Calculated properties

Calculations on the reaction SnCl4(g) → SnCl3* + Cl* (dissociative adsorption) at neighbouring atoms of two dimers in one row (bare Ge and bare Ge) on otherwise H-covered Si(001) with a (2×1) reconstruction (2.36 nm² slab cell) with r²SCAN+rVV10 yield a length of the new Sn-Ge bond in the product of 2.62 Å and a length of the new Cl-Ge bond in the product of 2.18 Å.
Calculations on the reaction SnCl4 → SnCl3* + Cl* on bare Ge(100), with buckled dimers (p(2×2)) (1.28 nm² cell) with r²SCAN+rVV10 yield a length of the new Sn-Ge bond in the product of 2.66 Å and a length of the new Cl-Ge bond in the product of 2.21 Å.